compound; case; method; remark; result
Al adatom on Al-terminated θ-CuAl2(001); ideal cut, lowest-energy termination; RPBE + transition-state theory with r²SCAN vibrations; the same calculation in r2SCAN missed its lab check on pure metals' adatoms; "log10 of the defect's own diffusion coefficient in cm²/s at 300 °C -5.1; log10 of the surface mass-transport diffusivity δD in cm³/s at 100 °C (stoichiometric crystal) -19.7; log10 of the surface mass-transport diffusivity δD in cm³/s at 300 °C (stoichiometric crystal) -15.9; log10 of the surface mass-transport diffusivity δD in cm³/s at 400 °C (stoichiometric crystal) -14.9"
Mo(110) (clean surface); "reaction Mo(NMe2)4 → C8H23MoN4* + H* (by C-H scission; Mo(NMe2)4 = tetrakis(dimethylamido)molybdenum) at a full inhibitor layer of aniline (bound by aniline → C6H6N* + ½ H2; 2.6 per nm²), 1.54 nm² cell"; optB88-vdW//r²SCAN+rVV10; "not checked against measurements; an unconfirmed saddle; the inhibitors move aside, over an unknown barrier"; "transition-state energy (relative to the separated reactants) 0.79 eV; activation barrier (from the adsorbed state) 1.69 eV; shift of the transition-state energy by the inhibitor (inhibited less uninhibited surface, each at its best site) 4.21 eV"
low-density amorphous structure of InGaZnO4 at 5.24 grams per cubic centimetre; "O atom (bonded to 1 In and 2 Ga; 2.95 Å from the defect) at interstitial H (charge +1; as a hydroxyl; nearest metals Ga at 2.4 Å, Zn at 2.4 Å, In at 3.1 Å, Ga at 3.3 Å and Ga at 3.3 Å)"; LAK on r²SCAN geometries; "such values missed their lab check; a learned potential made the glass"; quadrupole coupling C_Q of ¹⁷O 4.38 MHz
the aqueous conversion of [Cu(C2H4N4)(H2O)5]²⁺ (octahedral, doublet, ligand bound by 1 ring N, protonated at ring N) to [Cu(C2H4N4)(H2O)4]²⁺ (square pyramidal, doublet, ligand bound by 1 ring N, protonated at ring N); "balanced by liquid water; ligand, in any protonation state: 3-amino-1,2,4-triazole"; LC-ωPBE-D3(BJ)/SMD//B3LYP-D4 with no outer waters; not checked against measurements; standard Gibbs energy change at 25 °C 2.7 kJ/mol
reaction Ru(C6H6)(tmm)(g) + H2(g) → Ru(s) + C6H6(g) + 2 C2H4(g); tmm: trimethylenemethane; optB88-vdW//rev-vdW-DF2; this method missed its lab check, putting depositions too far uphill; "electronic reaction energy -1.30 eV; reaction free energy with each gas at 1 bar (200 °C) -2.15 eV; reaction free energy with each gas at 1 bar (300 °C) -2.34 eV; reaction free energy with each gas at 1 bar (400 °C) -2.53 eV"
ZrO2 in the tetragonal P42/nmc structure with Y replacing 6.25% of the cations, charge-balanced by vacancies on 1.56% of the O sites; clamped to the polar phase's (001) plane at -1% biaxial strain, in its own lowest orientation, one quasi-random Zr30Y2O63 cell; r²SCAN+rVV10; -; "density 6.059 g/cm³; effective polar phonon frequency 233 cm-1"
the gas-phase dissociation SiMe2(SiMe3)⁻ → SiMe(SiMe3)⁻ + CH3; -; ωB97M-V//ωB97X-D3(BJ); not checked against measurements; dissociation energy at 0 K 2.99 eV
the reaction CH3CCH* → CH3CC* + H* on Si-terminated hexagonal MoSi2(10-11); -; r²SCAN+rVV10//rev-vdW-DF2; not checked against measurements; reaction energy (each species adsorbed separately) 0.18 eV